First-principles data

[r2SCAN] NiCuAl2Si2 (space group P-4m2, no. 115): density = 4.56 g/cm³, energy above competing phases = 0 meV/atom, cohesive energy = 4.52 eV/atom, states at Fermi level = 0.18 per eV per atom
[r2SCAN] WSeBr4 (space group Cc): density = 4.76 g/cm³, energy above competing phases = -3 meV/atom, cohesive energy = 3.18 eV/atom
[r2SCAN+rVV10] BaBeCl4 (space group I-4, no. 82): density = 3.44 g/cm³, cohesive energy = 4.26 eV/atom
[r2SCAN] Sr2Au2GaSi (space group P-6m2, no. 187): density = 7.29 g/cm³, energy above competing phases = 39 meV/atom, cohesive energy = 3.68 eV/atom, states at Fermi level = 0.64 per eV per atom
[PBE] Ca2Zr2S5 (space group P-3m1): density = 3.42 g/cm³, energy above competing phases = 126 meV/atom, cohesive energy = 5.26 eV/atom, states at Fermi level = 0.50 per eV per atom
[r2SCAN] LaNiN (space group P42/mmc, no. 131): density = 7.12 g/cm³, energy above competing phases = 89 meV/atom, cohesive energy = 5.41 eV/atom, states at Fermi level = 0.33 per eV per atom
[r2SCAN] YBiWO6 (space group C2, no. 5): density = 7.91 g/cm³, energy above competing phases = 34 meV/atom, cohesive energy = 6.04 eV/atom
[PBEsol] NaTiTaS4 (space group P2/m, no. 10): density = 4.58 g/cm³, states at Fermi level = 0.52 per eV per atom
[r2SCAN] half-Heusler ScPtSn: density = 9.18 g/cm³, energy above competing phases = -125 meV/atom, cohesive energy = 5.43 eV/atom, states at Fermi level = 0.87 per eV per atom
[r2SCAN+rVV10] KPdH4 (space group Cmmm, no. 65): density = 3.63 g/cm³, energy above competing phases = 107 meV/atom, cohesive energy = 2.59 eV/atom, states at Fermi level = 0.06 per eV per atom
[r2SCAN] Li10Sc3TeBr17 (space group I-4c2): density = 3.61 g/cm³, cohesive energy = 3.47 eV/atom
[r2SCAN] LiYF4 (space group I41/a, no. 88): density = 4.00 g/cm³, energy above competing phases = -10 meV/atom, cohesive energy = 5.59 eV/atom [experiment: density = 3.99 g/cm³ (scheelite)]
[r2SCAN] LiNbPd2 (space group Fm-3m, no. 225): density = 8.54 g/cm³, energy above competing phases = 151 meV/atom, cohesive energy = 4.28 eV/atom, states at Fermi level = 0.86 per eV per atom
[r2SCAN] Y2Rh3GeH2 (space group R-3m, no. 166): density = 8.13 g/cm³, cohesive energy = 4.82 eV/atom, states at Fermi level = 0.483 per eV per atom
[vdW-DF3-opt2] TlNbTe2 (space group R3m): density = 8.38 g/cm³, energy above competing phases = 8 meV/atom, states at Fermi level = 0.34 per eV per atom
[r2SCAN+U] Pb2FeVO6 (space group I4mm, no. 107): density = 7.78 g/cm³
[r2SCAN] K4ZnBeO4 (space group I222): density = 3.20 g/cm³, cohesive energy = 3.70 eV/atom
[r2SCAN] Pt2CuGe3 (space group P-4m2, no. 115): density = 10.65 g/cm³, states at Fermi level = 0.399 per eV per atom
[r2SCAN+rVV10] Ba3SbN (space group R3m, no. 160): density = 5.55 g/cm³, energy above competing phases = 56 meV/atom, cohesive energy = 3.93 eV/atom
[r2SCAN] PrPtSb (space group P63mc, no. 186): density = 10.22 g/cm³, energy above competing phases = 15 meV/atom, states at Fermi level = 0.25 per eV per atom
[r2SCAN] NaCu4As2 (space group R-3m, no. 166): density = 6.24 g/cm³, energy above competing phases = 1 meV/atom, states at Fermi level = 0.27 per eV per atom
[PBEsol] CsPd2H (space group Fd-3m, no. 227): density = 8.03 g/cm³
[PBE] CaIr2Si2 (space group I4/mmm): density = 9.43 g/cm³, energy above competing phases = -109 meV/atom, cohesive energy = 6.07 eV/atom, states at Fermi level = 0.28 per eV per atom
[r2SCAN] Ca2TiO4 (space group Pbca, no. 61): density = 3.68 g/cm³, energy above competing phases = 23 meV/atom, cohesive energy = 6.25 eV/atom